Simulation summary

sodalite-type Na₄Ga₃Ge₃O₁₂Cl was studied in r²SCAN, for one domain at 0 K, where its magnitude of d33 along [001] equals 0.0 pC/N.
Within r²SCAN, ZrTcSb [No. 216] is found to have a magnetic moment of 0.00 μB per atom.
Within HSE06+D3, Hg₂BrF₃ [No. 8] is found to have a calculated smallest valence-to-conduction band separation at the same k-point of 2.92 eV, a D_calc of 7.92 g/cm^3 and a formation energy with respect to competing phases of 49 meV per atom.
CaAu₂Zn₃ [No. 191] was studied in r²SCAN, where its D_calc equals 9.53 g/cm^3, its formation energy with respect to competing phases equals 5 meV per atom, its atomisation energy per atom equals 2.70 eV/atom and its Fermi-level density of states equals 0.36 per eV per atom.
Within r²SCAN, LiPt₂Cu [No. 10] is found to have a D_calc of 14.10 g/cm^3, a formation energy with respect to competing phases of 7 meV per atom, an atomisation energy per atom of 4.64 eV/atom and a Fermi-level density of states of 0.33 per eV per atom.
SrAl₂Si₂ [No. 164] was studied in r²SCAN, where its mean atomic volume equals 22.6 Å³ per atom.
TlAgTe [No. 62] was studied in r²SCAN, of the electrons alone, at long wavelengths, where its Δn equals 0.333 and its optical index n equals 3.915.
Mn4Se3S [P-43m] was studied in r²SCAN+rVV10, where its largest local moment equals 4.14 μ_B, its saturation magnetic polarisation Js equals 0.00 T and its energetic preference for ferromagnetism over the lowest-lying alternative ordering equals -165 meV per magnetic atom.
Ba₂CaF₆ [No. 189] was studied in r²SCAN, where its mean atomic volume equals 15.6 Å³ per atom.
Cu₂HgSiS₄ [No. 82] was studied in r²SCAN, where its calculated VBM–CBM gap equals 1.07 eV.
Within GGA-PBEsol, Lu₃ThSn₂C₂ [No. 156] is found to have a ΔHf of -0.58 eV/atom.
NaHgBi [No. 186] was studied in PBEsol, Reuss's bound at 300 K, where its Reuss lower bound on the bulk modulus at T = 300 K from GGA-PBEsol equals 32 GPa.